| Crystal | Space group | Functional | Remark | Result |
|---|---|---|---|---|
| LiYbO2 | R-3m | BEEF-vdW | - | ΘD (elastic) 344.0 K |
| CdZn7Se8 | P3m1 | MACE-MPA-0 (machine-learned potential) | without LO-TO splitting | highest optical phonon frequency at Γ 226 cm⁻¹ |